{"compound": "BaCrS2", "space_group": "#129", "system": "iron incorporated on the chromium sublattice, substituted fraction x = 1/8", "method": "HSE", "computed largest energy gap near the Fermi level [eV]": 1.756, "computed occupied-unoccupied gap [eV]": 1.756, "net μ_spin per cell [μ_B]": 0.000, "maximum local spin moment [μ_B]": 3.474}
{"compound": "MgTi5", "space_group": "P-6m2", "method": "HISS", "DOS near E_F (about ±0.2 eV) [states/eV per atom]": 0.476}
{"compound": "Ca6RuO8", "space_group": "#139", "system": "neutral hydrogen at an interstitial site, supercell of 30 atoms", "method": "HSE", "remark": "doubtful: the average over energy may be far from the value at the Fermi level itself, and can even change the other way", "DOS near E_F (about ±0.4 eV) [states/eV per atom]": 0.006}
{"compound": "YNi2Sb2 (100)", "space_group": "#129", "system": "8.7 Å thick film", "method": "GGA-PBEsol", "DOS near E_F (about ±0.2 eV) [states/eV per atom]": 0.568}
{"compound": "Li2CeN2 (10-11)", "space_group": "#164", "system": "10.7 Å thick film", "method": "N12", "IP [eV]": 2.90}
{"compound": "Ti3Co2Cu3", "space_group": "#189", "system": "gold incorporated on the copper sublattice, substituted fraction x = 1/9", "method": "HSE", "DOS near E_F (about ±0.4 eV) [states/eV per atom]": 0.367}
{"compound": "YAlGeO5", "space_group": "#55", "system": "indium incorporated on the aluminum sublattice, substituted fraction x = 1/4", "method": "r²SCAN", "cell length a [Å]": 7.306, "cell parameter along the b axis [Å]": 8.412, "unit cell dimension c [Å]": 5.716, "mean dopant-site bond length (CN = 6) [Å]": 2.093, "volume change per atom [%]": 3.717}
{"compound": "ScTiIr", "space_group": "#189", "method": "DFT-LDA", "DOS near E_F (about ±0.2 eV) [states/eV per atom]": 1.208}